DFT results

LiZrNiIn in F-43m was studied in DFT-r2SCAN, where its E_form equals -0.46 eV/atom. Within r²SCAN+rVV10, orthorhombic Ba2InSbSe5 in Cmc21 is found to have an E_form of -1.40 eV/atom.